Calculated properties

crystal	case	functional	remark	result
bare Cu(111) slab	reaction [C5H7O2]* + Ru(PhEt)(Et-chd) → [C5H7O2]Ru(PhEt)* + Et-chd (Ru(PhEt)(Et-chd) = (1-ethyl-1,4-cyclohexadiene)(ethylbenzene)ruthenium) at a full inhibitor layer of acetylacetone (enol) (bound by Hacac → C5H7O2* + ½ H2; 2.7 per nm²), 1.48 nm² supercell, gas pressure 10 Pa	transition-state theory on rev-vdW-DF2//r2SCAN+rVV10	not checked against measurements; from a constrained structure, not a true saddle; the true top may be higher; with estimated vibrations	Arrhenius activation energy of the reaction from the adsorbed state at 250 °C 1.79 eV; log10 of the rate constant from the adsorbed state in s⁻¹ at 250 °C -1.3; log10 γ (γ = reaction probability per collision) at 250 °C -15.2
bare W(110)	reaction Ru(EtCp)2 → C14H17Ru* + H* (by C-H scission; Ru(EtCp)2 = bis(ethylcyclopentadienyl)ruthenium) at a full inhibitor layer of aniline (bound by aniline → C6H6N* + ½ H2; 2.7 per nm²), 1.48 nm² cell, gas at 10 Pa	transition-state theory on r2SCAN+rVV10	not checked against measurements; the inhibitors move aside, over an unknown barrier; with estimated vibrations	Arrhenius activation energy of the reaction from the adsorbed state at 250 °C 1.09 eV; log10 of the prefactor of the reaction from the adsorbed state in s⁻¹ at 250 °C 12.6; log10 of the rate constant from the adsorbed state in s⁻¹ at 250 °C 2.1; log10 of the backward rate constant (s⁻¹) at 250 °C 3.4; log10 γ (γ = reaction probability per collision) at 250 °C -7.3